Hf3N4 (C2/m), electrons by r²SCAN+SOC → thermoelectric power (TEP) at 600 K with doping of 1e+18 per cubic centimetre -588 μV/K, thermoelectric power (TEP) at 600 K with doping of 1e+19 per cubic centimetre -390 μV/K, thermoelectric power (TEP) at 600 K with doping of 1e+20 per cubic centimetre -198 μV/K, thermoelectric power (TEP) at 600 K with doping of 1e+21 per cubic centimetre -55 μV/K
monoclinic CuGaSeTe (#9), valence-band holes by r²SCAN+SOC (remark: The undoped crystal's own electrons and holes change the coefficient by 10 μV/K or more up to 10¹⁹ per cm³ at 900 K, and the second set's often at heavier doping and lower temperature too. Those values hang on the gap, and on giving electrons and holes the same relaxation time. r2SCAN usually makes a gap too narrow. HSE06 gives these bands a gap of 1.26 eV) → thermoelectric power (TEP) at 900 K with doping of 1e+18 per cubic centimetre 139 μV/K, thermoelectric power (TEP) at 900 K with doping of 1e+19 per cubic centimetre 447 μV/K, thermoelectric power (TEP) at 900 K with doping of 1e+20 per cubic centimetre 273 μV/K, thermoelectric power (TEP) at 900 K with doping of 1e+21 per cubic centimetre 129 μV/K
trigonal Ba3CaIr2O9 (#164) by r2SCAN → frequency-pressure slope of the highest phonon mode 6.4 cm-1/GPa, mode gamma of the highest-energy phonon 1.17, lowest mode Grüneisen constant from 50 cm-1 upwards 0.6, incompressibility 141 GPa
orthorhombic B3BiNiO7 (#39) by r²SCAN+U → computed E_g of the non-polar reference phase 2.05 eV
trigonal FeGaO6Ru (#163), 600 K by r²SCAN+U (remark: metallic, and in good metals electrons carry most of the heat; the lattice part leaves out scattering by electrons, so may be too high) → lattice thermal conductivity (κ_l) along [100] 2.8 W/m·K, κ_L along b 2.8 W/m·K, lattice thermal conductivity along the c axis 2.4 W/m·K
Rh3VS4 (P-43m), at 600 K by r2SCAN → phonon frequency below which 50% of the heat is carried 32 1/cm, phonon frequency below which 90% of the heat is carried 131 1/cm
triclinic BiO4Pd2 (#2), n-type carriers by HSE06+SOC → (PF/τ)_max (300 K) 12 ×10¹⁰ W/(m K² s), (PF/τ)_max (600 K) 27 ×10¹⁰ W/(m K² s), (PF/τ)_max (900 K) 34 ×10¹⁰ W/(m K² s)
tetragonal AgCuGeTe4Zn (#82), valence-band holes by HSE06+SOC → highest power factor normalised by the relaxation time at room temperature with a Seebeck coefficient of magnitude no less than 100 microvolts per K 4.0 ×10¹⁰ W/(m K² s), highest power factor normalised by the relaxation time at 600 K with a Seebeck coefficient of magnitude no less than 100 microvolts per K 14 ×10¹⁰ W/(m K² s), highest power factor normalised by the relaxation time at 900 K with a Seebeck coefficient of magnitude no less than 100 microvolts per K 31 ×10¹⁰ W/(m K² s)
orthorhombic Ba2S4Ti (#62), n-type carriers by HSE06+SOC → thermoelectric power (TEP) at room temperature with doping of 1e+18 per cubic centimetre -456 μV/K, thermoelectric power (TEP) at room temperature with doping of 1e+19 per cubic centimetre -263 μV/K, thermoelectric power (TEP) at room temperature with doping of 1e+20 per cubic centimetre -103 μV/K, thermoelectric power (TEP) at room temperature with doping of 1e+21 per cubic centimetre -47 μV/K
orthorhombic PdSi by r2SCAN → Δ_SC 0.021 meV, London length λ_L 42 nm, coherence length 6100 nm, γ (with electron-phonon mass enhancement) 1.6 mJ/(K² mol of formula units), density of states at the Fermi level for both spins 0.25 per eV per atom, plasma energy ħω_p 5.5 eV
GaP, inner-shell 2p3/2 electrons of Ga atoms by HSE06 → core-level-to-VBM binding energy difference 1113.49 eV
ScInSe2 (R-3m) by r²SCAN+rVV10 → one-dimensional rms displacement of Sc atoms at 298 K 0.098 angstrom, one-dimensional rms displacement of In atoms at 298 K 0.202 angstrom, one-dimensional rms displacement of Se atoms at 298 K 0.099 angstrom